Simulation summary

W at the Σ9 (114)[11̄0] symmetric tilt boundary in body-centred cubic Mo, areal solute density 1.19 atoms/nm² by DFT (r2SCAN) (remark: this method missed its lab check; the solute's site lies off the boundary plane) -> most negative segregation energy among the sites, from the most stable site in bulk Mo (negative = attractive) 0.01 eV